Simulation summary

When the (110) surface of anatase-type ZrO2 (5.7 Å film) is calculated with MACE-MPA-0 (machine-learned potential), the surface energy is 1.21 J/m2. Experiment gives ZrO2 (monoclinic, P21/c) a mean surface energy of 2.9 J/m² (surface enthalpy, hydrated surface, averaged over facets, calorimetry on nanoparticles). We ran PET-MAD-S 1.6 (machine-learned potential) on the (100) surface of La3IrPt2 (C2/m) (6.9 Å film) and found that its surface energy is 1.09 J/m2. We ran GGA-PBEsol on the (100) surface of Sr3Au2In7 (C2/m) (15.0 Å film) and found that its surface energy is 0.65 J/m2. When the (100) surface of Ca2Ir2Ni (Immm) (10.8 Å film) is calculated with PET-OMat-S (machine-learned potential), the surface energy is 1.18 J/m2. We ran r2SCAN+SOC on the (110) surface of Ga3PAs2 (C2221) (10.6 Å film) (remark: doubtful: it includes the strain energy of another functional's geometry) and found that its surface energy is 1.18 J/m2. When the (100) surface of InAlS2 (C2) (20.0 Å film) is calculated with WC (remark: doubtful: it includes the strain energy of another functional's geometry), the surface energy is 0.07 J/m2. We ran r²SCAN on the (010) surface of Ti5Nb (Amm2) (4.9 Å film) and found that its surface energy is 1.90 J/m2. We ran MACE-MPA-0 (machine-learned potential) on the (010) surface of Ge3O4 (Pbam) (12.5 Å film) and found that its surface energy is 0.28 J/m2. When the (11-20) surface of La2GaTe (R-3m) (4.3 Å film) is calculated with MACE-MPA-0 (machine-learned potential), the surface energy is 0.72 J/m2. We ran rMS-RPBEl on the (001) surface of rock-salt ThC (Fm-3m) (7.9 Å film) (remark: doubtful: it includes the strain energy of another functional's geometry) and found that its surface energy is 0.89 J/m2. We ran optB88-vdW on the (100) surface of MoCo3 (Pmmn) (6.0 Å film) (remark: doubtful: it includes the strain energy of another functional's geometry) and found that its surface energy is 2.86 J/m2. When the (11-20) surface of BaVF6 (R-3m) (3.7 Å film) is calculated with HSE06, the surface energy is 0.23 J/m2.